First-principles data

| formula | symmetry | observed | theory | ΔHf [eV/atom] |
|---|---|---|---|---|
| Mg2InSbN4 | Pmn21 | - | HSE | -0.30 |
| zinc-blende MgSe | F-43m | MgSe (NaCl type (B1), Fm-3m): formation enthalpy -272 kJ/mol (298 K) | HSE | -1.41 |
| X1-erbium monosilicate | - | - | r²SCAN | -3.69 |
| monoclinic CuTi₂O₂(PO₄)₂ | P2₁/c | - | r2SCAN+U | -2.62 |